Computed values

BaCuBi [I41md], (110) surface, 10.0 Å film
functional: r2SCAN+SOC
remark: doubtful: it includes the strain energy of another functional's geometry
surface energy: 0.51 J/m²

LaPdZnGa2 [I-4m2]
functional: DFT (r2SCAN)
volume: 19.6 Å³ per atom

ScHfZn2 [P4/mmm]
functional: SevenNet-l3i5 (machine-learned potential)
shear modulus (Hill average): 29.35 GPa
Young's modulus (Hill average): 79.89 GPa
elastic constant C11: 111.2 GPa
elastic constant C12: 90.94 GPa
elastic constant C13: 86.81 GPa
elastic constant C33: 110.6 GPa

Pt₃CuAl₆ [P3m1, No. 156], (11-20) slab, thickness t = 4.2 Å
functional: hybrid DFT (HSE06)
work function: 4.71 eV

Hg₃ZnS₄ [Cm, No. 8], (0 1 0) slab, thickness t = 4.0 Å
functional: DFT-PBEsol
surface energy: 0.22 J/m²

FeAl₆ [Cmcm, No. 63], Ni on the Fe site (Ni_Fe), substitution level 1/4
functional: DFT (LDA)
remark: doubtful: it includes the strain energy of another functional's geometry
substitution energy: 0.58 eV

PbSi₃ [P-4m2, No. 115], In on the Pb site (In_Pb), substitution level 1/8
functional: LAK
remark: doubtful: it includes the strain energy of another functional's geometry
substitution energy: -0.46 eV

Pb₂SnS₂Te [P3m1, No. 156], neutral Te-on-Pb antisite (Te_Pb) (site 2 of 4), 36-atom cell, chemical potentials of the pure elements
functional: DFT (r2SCAN)
remark: doubtful: the cell's symmetry or starting geometry may have kept it from a lower structure
formation energy: 1.65 eV

TaV₅W₄ [P4/mmm, No. 123]
functional: DFT (r2SCAN)
formation energy: -0.06 eV per atom

In3Al2Sb5 [Imm2], (100) surface, 9.0 Å film
functional: HSEsol
electron affinity: 3.84 eV

Ta5Ti3C8 [R3m], P substituting for C (site 2 of 8), 12.5% P
functional: hybrid DFT (HSE06)
density of states within about 0.4 eV of the Fermi level: 0.291 states/eV per atom

Sn₂TeSe₆, neutral Te-on-Sn antisite (Te_Sn) in a sheet, 27-atom supercell
functional: HISS
electron affinity: 4.80 eV

Hf₃RhPd₂Al₃, (10-10) slab, around 12 Å in thickness, indices relative to the ordered structure's axes, outermost Pd exchanged for Ag
functional: DFT-PBEsol
theoretical band gap: 0.00 eV

Li₄OsH₆ [R-3c, No. 167], Rh on the Os site (Rh_Os), substitution level 1/4
functional: DFT-PBEsol
remark: doubtful
net spin moment of the cell: 0.407 μB
largest spin moment on one atom: 0.093 μB

VPO₄F [P-1, No. 2], neutral P-site vacancy (v_P), 28-atom supercell
functional: hybrid DFT (HSE06)
remark: doubtful
theoretical widest gap near the Fermi level: 1.480 eV

AgCu [P4mm, No. 99], Au on the Ag site (Au_Ag) (site 2 of 5), substitution level 1/20
functional: DFT (r2SCAN)
substitution energy: -0.34 eV

barium hexafluoronickelate(IV) [R-3m, No. 166], (11-20) slab, thickness t = 11.0 Å
functional: DFT-PBEsol
theoretical band gap: 1.07 eV

Ge₂Si₅ [C2/m, No. 12]
functional: DFT (r2SCAN)
theoretical band gap: 0.69 eV

InGa₅Sb₆ [R3, No. 146], neutral interstitial Ga (Gaᵢ), 24-atom supercell
functional: DFT (r2SCAN)
theoretical widest gap near the Fermi level: 0.289 eV
theoretical gap between filled and empty levels: 0.000 eV

In2Al2NP3 [P3m1], (11-20) surface, 9.6 Å film
functional: DFT-PBEsol
ionization potential: 5.30 eV

La5Ru2 [P-1], Ir substituting for Ru, 1 in 8
functional: hybrid DFT (HSE06)
density of states within about 0.4 eV of the Fermi level: 0.753 states/eV per atom

Mg₆ZnAl [C2/m, No. 12], Sn on the Zn site (Sn_Zn), substitution level 1/4
functional: SG4
density of states within about 0.4 eV of the Fermi level: 0.386 states/eV per atom

mercuric sulfide [P4₂/mnm, No. 136], (1 0 1) slab, thickness t = 14.4 Å
functional: DFT (LDA)
electron affinity: 4.21 eV

In₂AlN₃ [P-3m1, No. 164], (11-20) slab, thickness t = 4.7 Å
functional: DFT (r2SCAN)
mean distance to the nearest neighbour: 2.135 Å
distance between the film's outermost nuclei: 3.356 Å
shortest distance between two atoms: 1.967 Å